Calculated properties

According to LDA, neutral Zr on the Hf site (Zr(Hf)) in AgAuZrHf (space group P4mm, no. 99) (32-atom cell, from the pure elements) (remark: doubtful: it includes the strain energy of another functional's geometry) has a defect formation energy of -0.03 eV. At the r2SCAN level, Sc4SbBi3(1 1 0) (space group P2/c, no. 13) (10.6 Å film) shows a surface energy of 0.80 J/m2. At the r2SCAN level, the (010) surface of Pb4O2SBr2 (space group C2/m) (4.1 Å film) shows an electron affinity of 2.69 eV. According to MGGAC, CoPtNi2Al4 (space group I4/mmm) has a density of states within about 0.4 eV of the Fermi level of 0.309 states/eV per atom, a spin polarisation near the Fermi level of -4.91 % and a largest spin moment on one atom of 1.449 μB. At the HSE06 level, CdBaS2(0 0 1) (space group Pnma, no. 62) (20.7 Å film) (remark: doubtful: it includes the strain energy of another functional's geometry) shows a surface energy of 0.47 J/m2. According to HSE06, ordered AlP0.25As0.75(11-20) (space group P3m1, no. 156) (7.9 Å film) has a mean distance to the nearest neighbour of 2.387 Å, a distance between the film's outermost nuclei of 6.472 Å and a shortest distance between two atoms of 2.297 Å. At the HSE06 level, a slab model of the (0001) surface of Ni6Sc2Si (about 11 Å thick (on the ordered crystal's own axes), with Pd for the outermost Ni) shows a work function of 4.33 eV. According to GW (G₀W₀@r2SCAN), a neutral missing O atom (V(O)) (site 2 of 3) in Ti2ZrO6 (space group C2, no. 5) (36-atom cell) (remark: doubtful) has a calculated widest gap near the Fermi level of 3.625 eV. At the r2SCAN level, Co7Fe(11-20) (space group P-6m2, no. 187) (6.1 Å film) (remark: doubtful: the cells may differ in a second way, such as a distortion that only some of them made, so their differences needn't come from the stated change) shows a density of states within about 0.2 eV of the Fermi level of 0.724 states/eV per atom. At the LDA level, Cu2SiSe3(0 1 0) (space group Cc, no. 9) (5.8 Å film) (remark: doubtful: it includes the strain energy of another functional's geometry) shows a surface energy of 0.53 J/m2. According to r2SCAN, Sr3As2P (space group P-62m, no. 189) has a hole mass (harmonic mean over directions) of 0.586 m_e. According to HSE06+D3(BJ), Sn2S2TeSe (space group Pmc2_1, no. 26) (remark: doubtful: it includes the strain energy of another functional's geometry) has an energy of formation of -0.40 eV/atom. At the r2SCAN level, AgNbZr2(1 1 0) (space group P4/mmm, no. 123) (9.6 Å film) shows a mean distance to the nearest neighbour of 2.857 Å, a distance between the film's outermost nuclei of 7.284 Å and a shortest distance between two atoms of 2.814 Å. According to N12, a neutral missing Al atom (V(Al)) (next to 8 Ru) in Al3Ru4B2 (space group P4/mmm, no. 123) (36-atom cell) has a density of states within about 0.4 eV of the Fermi level of 0.441 states/eV per atom. At the HSE06 level, a neutral missing Mg atom (V(Mg)) (site 1 of 3) in SnIn2Mg3O8 (space group Cm, no. 8) (28-atom cell) shows a calculated widest gap near the Fermi level of 1.859 eV, a calculated gap between filled and empty levels of 1.859 eV, a net spin moment of the cell of 2 μB and a largest spin moment on one atom of 0.832 μB. At the MGGAC level, the (010) surface of Pb3S2Se (space group P21/m) (8.4 Å film) shows an electron affinity of 3.13 eV. At the HSEsol level, ordered Sn0.5Ge0.5S2 (space group I-4, no. 82) shows a calculated band gap of 3.03 eV. At the HSE06 level, Se substituting for P in SrMgPd5P2 (space group P4/mmm) (1 in 8) (remark: doubtful: it includes the strain energy of another functional's geometry) shows a substitution energy of 0.35 eV. According to PBEsol, In4Ag2PdLa (space group R-3m, no. 166) has an elastic constant C33 of 85.92 GPa, an elastic constant C44 of 24.17 GPa, a Poisson's ratio (Hill average) of 0.371, a longitudinal speed of sound in a polycrystal of 3.463 km/s, a transverse speed of sound in a polycrystal of 1.569 km/s and an elastic Debye temperature of 188.8 K. According to HSEsol, barium cobaltate(1 0 0) (space group Cmcm, no. 63) (5.7 Å film) has a net moment of 0.60 μB/atom. At the HSE06+D3(BJ) level, AlPS2Se2 (space group P222, no. 16) shows a calculated widest gap near the Fermi level of 2.505 eV and a calculated gap between filled and empty levels of 2.505 eV. According to TASK, caesium tribromide(0 1 0) (space group Pnma, no. 62) (16.4 Å film) has an ionization energy of 6.31 eV. According to SevenNet-0 (machine-learned potential), a neutral missing Ti atom (V(Ti)) (15-fold site) in Al6Ti7 (space group R-3m, no. 166) (52-atom cell, Al-rich) has a defect formation energy of 1.64 eV. According to PBEsol, Ta on the W site (Ta(W)) in V2WO6 (space group P4_2/mnm, no. 136) (1 in 4) has a substitution energy of -2.53 eV.